cubic TiBiO₃ [Pm3̄m, No. 221] / DFT-r2SCAN / volume 12.2 Å3/atom